DFT results

LiFeO<sub>2</sub> (Fd-3m) | HSE06 | volume 9.1 Å³/atom
RbThAgPo3 (Cmcm) | r2SCAN+rVV10 | volume 36.9 Å³/atom